Calculated properties

Hf$_{4}$Mn$_{2}$Fe$_{3}$Co$_{3}$ (space group P$\bar{1}$) was studied in PBEsol+DMFT, where its max. long-lived d moment (PM state) equals 1.225 Bohr magnetons, its maximum equal-time d-shell moment equals 2.325 Bohr magnetons and its QP mass enhancement equals 1.853.
MnIr$_{3}$Al$_{2}$ (space group P4/mmm) was studied in PBEsol+DMFT (remark: not the ground state), where its max. long-lived d moment (PM state) equals 3.749 Bohr magnetons and its maximum equal-time d-shell moment equals 3.884 Bohr magnetons.
Within PBEsol+DMFT, CrNi6Bi (space group P4/mmm) is found to have a max. long-lived d moment (PM state) of 2.991 Bohr magnetons and a maximum equal-time d-shell moment of 3.389 Bohr magnetons.
Ir$_{2}$Co$_{5}$ (space group R$\bar{3}$m) was studied in PBEsol+DMFT (remark: doubtful: differences from other cells or methods may come from unequal k-meshes, smearings or other settings), where its max. long-lived d moment (PM state) equals 0.792 Bohr magnetons, its maximum equal-time d-shell moment equals 1.631 Bohr magnetons and its QP mass enhancement equals 1.950.
MnNi$_{6}$Sn (space group P4/mmm) was studied in PBEsol+DMFT, where its max. long-lived d moment (PM state) equals 3.478 Bohr magnetons and its maximum equal-time d-shell moment equals 3.655 Bohr magnetons.
Within PBEsol+DMFT, CrCu5 (space group Cmmm) (on the lattice of CrPt5) is found to have a max. long-lived d moment (PM state) of 4.433 Bohr magnetons and a maximum equal-time d-shell moment of 4.502 Bohr magnetons.
Co3CuAl2 (space group Cm) was studied in PBEsol+DMFT, where its max. long-lived d moment (PM state) equals 0.724 Bohr magnetons, its maximum equal-time d-shell moment equals 1.533 Bohr magnetons and its QP mass enhancement equals 2.011.
Within PBEsol+DMFT, Mn2Pt3Au3 (space group Pmmm) is found to have a max. long-lived d moment (PM state) of 4.064 Bohr magnetons and a maximum equal-time d-shell moment of 4.147 Bohr magnetons.
LaCoGe (space group P4/nmm) was studied in PBEsol+DMFT, where its max. long-lived d moment (PM state) equals 0.410 Bohr magnetons, its maximum equal-time d-shell moment equals 1.470 Bohr magnetons and its QP mass enhancement equals 1.734.
CaFeSi$_{2}$ (space group Cmcm) (under an applied pressure of 2.5 GPa) was studied in PBEsol+DMFT, where its max. long-lived d moment (PM state) equals 0.492 Bohr magnetons, its maximum equal-time d-shell moment equals 1.700 Bohr magnetons and its QP mass enhancement equals 1.477.
Within PBEsol+DMFT, Cs$_{2}$LiRuC$_{6}$N$_{6}$ (space group Fm$\bar{3}$m) is found to have a max. long-lived d moment (PM state) of 0.745 Bohr magnetons and a maximum equal-time d-shell moment of 1.522 Bohr magnetons.
Fe$_{2}$CoAlC (space group P4/mmm) was studied in PBEsol+DMFT, where its max. long-lived d moment (PM state) equals 0.639 Bohr magnetons, its maximum equal-time d-shell moment equals 1.817 Bohr magnetons and its QP mass enhancement equals 1.882.
Within PBEsol+DMFT, Hf$_{2}$PdP (space group Cmcm) is found to have a max. long-lived d moment (PM state) of 0.000 Bohr magnetons, a maximum equal-time d-shell moment of 0.795 Bohr magnetons and a QP mass enhancement of 1.005.
Within PBEsol+DMFT, Co$_{2}$Cu$_{2}$GaSb (space group P$\bar{6}$m2) is found to have a max. long-lived d moment (PM state) of 0.247 Bohr magnetons, a maximum equal-time d-shell moment of 1.352 Bohr magnetons and a QP mass enhancement of 1.427.
Within PBEsol+DMFT, Fe$_{3}$Al (triiron aluminide) (space group Fm$\bar{3}$m) (-3.6% [111] uniaxial strain) is found to have a max. long-lived d moment (PM state) of 2.164 Bohr magnetons and a maximum equal-time d-shell moment of 2.506 Bohr magnetons.
YCuF$_{6}$ (space group R$\bar{3}$) was studied in PBEsol+DMFT, where its max. long-lived d moment (PM state) equals 1.791 Bohr magnetons and its maximum equal-time d-shell moment equals 1.839 Bohr magnetons.